At the transition-state theory on ωB97M-V//r²SCAN+rVV10 level, the reaction [C2H3O2]* + HfCl4 → Cl* + [C2H3O2]HfCl3 at a full inhibitor layer of acetic acid (bound by AcOH + OH* → C2H3O2* + H2O; 3.4 per nm²) on amorphous SiO2 with 4.1 OH per nm² (1.45 nm² cell, gas at 10 Pa) (remark: not checked against measurements; an unconfirmed saddle; one patch of a glass that a learned potential made; the slab has a lower form; with estimated vibrations) shows a log10 of the rate constant from the adsorbed state in s⁻¹ at 250 °C of 1.5. According to r²SCAN+rVV10, polar orthorhombic Pca2₁ HfO2 with an O vacancy at the 180° domain wall on (010) (with the tetragonal pattern reversed and the polar layers in register, which is locally Pbca, charge +2, defect at (0.25, 0.75, 0.25) of the non-polar parent's cell, 3-fold O site, one defect per 53 Å² of wall, wall moving with oxygen staying in its cation tetrahedron) (remark: not checked against measurements) has a total barrier to moving the same area of domain wall with no defect present of 2.124 eV. According to RPBE//rev-vdW-DF2, the CH3NH2* fragmentation step giving CH3* + NH2* on an Mo(111) slab (remark: not checked against measurements) has a ΔE_rxn (species adsorbed separately) of -0.71 eV. According to DFT (r2SCAN), the Σ57 (227)[1-10] symmetric tilt grain boundary in CsCl-type RuAl (remark: not checked against measurements) has an E_GB of 1.842 J/m² and an excess volume per unit interface area of 0.29 angstrom. At the RPBE level, Pt6/W(110) (without surface reaction) (remark: the same calculation in r2SCAN+rVV10 missed its lab check) shows an energy of the heaped or upright form less the flat-lying form of 2.11 eV. According to HSE06-D3(BJ)//r²SCAN+rVV10 with a ωB97M-V cluster correction, the reaction Ga(CH3)3(g) → Ga(CH3)2* + CH3* (dissociative adsorption) at the two atoms of one dimer (bare Si and bare Si) on Si(001)-(2×1):H surface, apart from the reacting sites (2.36 nm² surface cell) (remark: not checked against measurements) has a ΔE_rxn from the separated reactants to the product of -3.00 eV. At the ωB97M-V//ωB97X-D3(BJ) level, gas-phase elimination of atomic fluorine from SiFClI2⁺ yielding SiClI2⁺ (remark: not checked against measurements) shows a D(0 K) of 4.07 eV. According to harmonic transition-state theory on optB88-vdW//rev-vdW-DF2, the elementary step NH3(ad) → NH2(ad) + H(ad) on acac-modified Ru(0001) (ligand density 2.5 nm⁻²) (1.59 nm² cell, acac: acetylacetonate) (remark: the same calculation in rev-vdW-DF2 missed its lab check on clean surfaces' barriers; the barrier may be too high, as the path starts above the reactants' lowest state) has a log10 k_fwd (s⁻¹) at 200 °C of -3.7, a log10 k_fwd (s⁻¹) at 300 °C of -0.6, a log10 k_fwd (s⁻¹) at 400 °C of 1.6, a log₁₀(k_−1/s⁻¹), reverse step, per site with θ = 1 for each reacting adsorbate, T = 300 °C of -0.8 and a log10 of the reactive sticking coefficient at 300 °C, neglecting site blocking by the layer of -5.3. According to PBE0-D3(BJ)/SMD//B3LYP-D4 with no outer waters, the aqueous equilibrium [Pt(NH3)(H2O)3]²⁺ + NH3 ⇌ [Pt(NH3)2(H2O)2]²⁺ + H2O (remark: the same calculation in ωB97M-V/SMD missed its lab check; the method's mean absolute error on like measurements is 8.8 log units) has a log10 of the stability constant at 25 °C of 16.8. At the rev-vdW-DF2 level, one manganese atom adsorbed on the bare (001) face of β-phase Mo2N (remark: the same calculation in r2SCAN+rVV10 missed its lab check on metal adatoms) shows an atomic adsorption energy with respect to the isolated atom (negative means binding) of -2.925 eV. At the r²SCAN+rVV10 level, tetrakis(ethylmethylamido)hafnium adsorbed on a full inhibitor layer of acetylacetone (enol) (bound by Hacac → C5H7O2* + ½ H2; 2.7 per nm²) on pristine Cu(111) (1.48 nm² supercell) (remark: the inhibitors move aside, over an unknown barrier) shows a d_min(Hf_molecule–O_inhibitor) of 2.27 angstrom, a vertical position of the precursor's Hf atom relative to the topmost non-hydrogen atom of the unperturbed layer, positive above of 1.8 angstrom and an adsorbate net charge from Bader analysis of 0.00 e. According to ωB97M-V/SMD//B3LYP-D4, the aqueous-phase water attack that cleaves the Si-O bond of a low-k carbon-doped oxide model (the Si(CH3)2(OH)-OSi(OH)3 cluster) (in neat water with 3 additional explicit waters, associative route) (remark: this method missed its lab check) has a gas-phase electronic energy term in the Gibbs free energy barrier ΔG‡ at 25 °C of 74.0 kJ/mol, an implicit solvation contribution to the free energy barrier at 25 °C of -1.4 kJ/mol, a ZPE part of the Gibbs barrier (25 °C) of 5.4 kJ/mol, a thermal enthalpy part of the Gibbs energy barrier at 25 °C of -5.2 kJ/mol and a contribution of the entropy of activation to ΔG‡ at 25 °C (−TΔS‡) of 56.7 kJ/mol. According to HSE06 on r²SCAN geometries, V substituting for Si at the C-core basal-plane 90° Shockley partial in SiC (space group P6_3mc) (4H polytype, Burgers vector 1/3⟨1-100⟩, line along ⟨11-20⟩, glide plane (0001), core structure: glide set, with the double-period reconstruction, one defect per 12.3 Å of line) (remark: not checked against measurements) has a most stable charge state at the dislocation core with the Fermi level at mid-gap of 0.00 e, a most stable charge state in the bulk with the Fermi level at mid-gap of 0.00 e, an ε(+1/0) − E_VBM,bulk at the core of 0.74 eV, an ε(0/-1) − E_VBM,bulk at the core of 1.85 eV, a charge transition level ε(+1/0) in the bulk, relative to the VBM of 1.05 eV and a charge transition level ε(0/-1) in the bulk, relative to the VBM of 1.96 eV. According to rev-vdW-DF2//r²SCAN+rVV10, a neutral Sc atom on Ga's site in GaN(0001) with adsorbed H (θ_H = 0.75 ML, cell area 1.05 nm²) (remark: r2SCAN+rVV10 missed its lab check) has a segregation energy from the fifth atomic layer to the top atomic layer (a covered site) (negative if favourable) of 0.82 eV, a segregation energy from the fifth atomic layer to the top atomic layer (a threefold site) (negative if favourable) of -0.30 eV and a third-atomic-layer segregation energy referenced to the fifth atomic layer (negative if exothermic) of 0.02 eV. According to r²SCAN+rVV10, monoclinic HfO2 (P21/c) missing 1.56% of its O atoms, with the resulting vacancies uncompensated (epitaxially matched to polar-phase (001) at 0% in-plane biaxial strain, oriented to minimize its own energy, Hf32O63 cell) has a monoclinic cell angle of 98.7 degrees, an average volume per cation of 33.93 Å^3 and an in-plane film stress, averaged over the two in-plane directions (tensile > 0) of -0.7 GPa. At the rev-vdW-DF2 level, the reaction Ni(acac)2(g) + 4 SiH2I2(g) → NiSi2(s) + 2 CH3C(O)CHCCH2(g) + 2 SiI2(g) + H2(g) + 2 H2O(g) + 4 HI(g) (acac: acetylacetonate) (remark: this method missed its lab check, putting depositions too far uphill) shows an electronic reaction energy ΔE_r of 7.13 eV, a Gibbs free energy change at 200 °C for gaseous reactants and products each at 1 bar of 2.37 eV, a Gibbs free energy change at 300 °C for gaseous reactants and products each at 1 bar of 1.46 eV and a Gibbs free energy change at 400 °C for gaseous reactants and products each at 1 bar of 0.55 eV. At the DFT (r2SCAN) level, a Zn atom (bonded to 5 O; 2.83 Å from the defect) at interstitial H (charge +1; as a hydroxyl; nearest metals In at 2.6 Å, Zn at 2.6 Å, Ga at 2.7 Å, In at 2.8 Å and Zn at 2.8 Å) in InGaZnO4 (amorphous, low density, 5.24 g/cm³) (remark: such values missed their lab check; a learned potential made the glass) shows a C_Q(⁶⁷Zn) of 22.4 MHz and a η_Q of 0.19. According to hybrid DFT (HSE06), La3Sn4 (space group Cmcm) (r²SCAN geometry, a < b < c setting) has an average Fermi velocity of 5.11 ×10⁵ m/s. At the transition-state theory on optB88-vdW//r²SCAN+rVV10 level, the reaction N-H* + Hf(NO3)4 → N-Hf(NO3)3* + HNO3 at a full inhibitor layer of acetic acid (bound by AcOH + NH2* → C2H3O2* + NH3; 4.3 per nm²), less one molecule per cell, on a-Si3N4 with 4.3 NH2/nm² and 4.3 NH/nm² (1.16 nm² surface unit cell, gas-phase pressure of 10 Pa) (remark: not checked against measurements; its edge-sharing tetrahedra may be unusually reactive; one patch of a glass that a learned potential made; the slab has a lower form; with estimated vibrations) shows an Arrhenius activation energy for reaction from the adsorbed state (250 °C) of 1.30 eV, a log10 of the rate constant from the adsorbed state in s⁻¹ at 250 °C of 0.6, a log k_b (base 10, backward reaction, s⁻¹) at 250 °C of 4.9, an Arrhenius activation energy for desorption of the gaseous product at 250 °C of 0.56 eV, a log10 k_des (k_des in s⁻¹) for the gaseous product at 250 °C of 11.5 and a decadic logarithm of the reaction probability per incident molecule at 250 °C of -5.6. According to ωB97M-V/SMD//B3LYP-D4, the second transition state in the aqueous cleavage of the Al-O bond of [Al(OH)3-OSi(OH)3]⁻ (a cluster model of a silicate of Al) by H2O2 (keeping its O-O bond) (3 further explicit waters, etchant at 1 mol/L, a path on which the metal first binds the new group; at this point: 2 H transfers) has a Wiberg bond index of the Al–O bond to the leaving group of 0.37, a partial charge on the central Al from IAO population analysis of 1.44 e and an intrinsic atomic orbital (IAO) charge of the departing oxygen of -0.98 e. At the RPBE on rescaled r²SCAN geometries level, interstitial H (H_i) diffusion in Os (space group P6_3/mmc) (remark: the same calculation in r2SCAN missed its lab check on activation energies) shows an E_m (3D diffusion, without ZPE) of 0.68 eV and a ZPE-corrected 3D migration barrier (ZPE from r2SCAN) of 0.75 eV. At the ωB97M-V//PBE0-D3(BJ) level, the gas-phase reaction Zr(NH2)(OMe)3 → Zr(NH2)(OMe)2 + OMe (remark: not checked against measurements) shows a bond dissociation enthalpy (BDE) at 298 K of 464.5 kJ/mol, a Gibbs free energy of reaction at 298 K and 1 bar of 414 kJ/mol, a Gibbs free energy of reaction at 500 K and 1 bar of 376 kJ/mol and a Gibbs free energy of reaction at 700 K and 1 bar of 337 kJ/mol. According to harmonic transition-state theory on rev-vdW-DF2, the elementary step Si3H8* + * → SiH3SiH2SiH2* + H* on CoSi2(111) with Si termination (remark: this method missed its lab check on barriers; the saddle is mainly another motion than the bond's breaking) has a log10 γ at 300 °C, γ = reaction probability per gas-surface collision of -2.3. According to r²SCAN+rVV10, hydroxylated anatase TiO2(001) (4.7 terminal OH per nm²) with adsorbed HfI4 (coverage 0.78 × 10¹⁴ cm⁻², molecular state) (remark: not checked against measurements; the real surface's reconstruction is left out) has an adsorption energy (negative if bound) of -1.60 eV. At the B3LYP-D4/C-PCM level, Si–Cl bond cleavage in SiCl2(OH)-Cl by OH⁻ in aqueous solution (associative attack at 1 molar etchant, with 3 more water molecules included explicitly) (remark: this method missed its lab check) shows a ΔG at 25 °C from the lower to the upper of the two points defining the ωB97M-V barrier of 71.1 kJ/mol. At the r²SCAN+rVV10//rev-vdW-DF2 level, the surface reaction AlH(CH3)_ads → AlH_ads + CH3_ads at the Al/Ir-terminated (110) surface of IrAl (remark: this method puts whole depositions too far uphill; a bond is so stretched that an adsorbate may be little more than its pieces) shows a ΔE_rxn (species adsorbed separately) of 1.00 eV. At the rev-vdW-DF2 level, the elementary step COOH* + * → CO2* + H* on Al3Ta(110) with Al termination (remark: further bonds break past the saddle) shows a stretched O-H bond length in the TS geometry (bond breaking) of 1.33 angstrom, a magnitude of the imaginary frequency at the transition state in the rigid-slab approximation of 1418 cm⁻¹, a Q_ads^TS (Bader, net) of -2.00 e and a ΔE_ZPE‡ for the forward reaction of -0.22 eV. At the r²SCAN+rVV10 level, AlCl3 on GaN(0001) with 75% of top Ga sites capped by NH2 and 25% by NH3 (coverage 0.95 × 10¹⁴ cm⁻², molecular state) (remark: the slab has an unscreened polarization field) shows a slab deformation energy of 0.81 eV, an adsorbate preparation energy of 0.84 eV, an adsorbate-surface interaction energy relative to the deformed fragments of -3.56 eV, a nonlocal dispersion contribution to the adsorption energy of -0.36 eV, a change in zero-point vibrational energy on adsorption of 0.03 eV and a highest harmonic wavenumber of the adsorbate of 526 cm⁻¹. At the r²SCAN+rVV10 on rescaled rev-vdW-DF2 geometries level, upward diffusion of subsurface hydrogen at the Al/Rh-terminated (110) facet of RhAl (H coverage 10.6 atoms/nm² (8 per cell), most weakly bound atom moving from its most stable subsurface site (depth ≤ 2.15 Å) to its most stable surface site, the rest staying adsorbed) (remark: not checked against measurements) shows an overall activation barrier E_a (not ZPE-corrected) of 0.04 eV. At the ωB97X-D3(BJ) level, gaseous HfMeF (name: fluoro(methyl)hafnium) shows a Hirshfeld atomic charge of Hf of 0.47 e, a net Hirshfeld charge on the Me ligand of -0.20 e and a Hirshfeld atomic charge of F of -0.28 e. At the rev-vdW-DF2 with HSE06 band edges level, interstitial Al in cubic BAs (space group F-43m) (with the pure elements as reservoirs) (remark: a lower state may be missing; not checked against measurements) shows a formation energy with the Fermi level at midgap of 6.31 eV and a ground-state defect charge for E_F − E_V = E_g/2 of 1 e. According to HISS + one-dimensional multiphonon theory with HSE06 coupling, Mn_Zn in ZnO (N↑ − N↓ equivalent to 4 μB at q = +1 and 5 μB at q = 0) (remark: from an extrapolated curve; such values missed their lab check badly, and real capture can be far faster) has a direct NMP hole capture cross section, 300 K, charge state 0 of 6.6e-15 cm².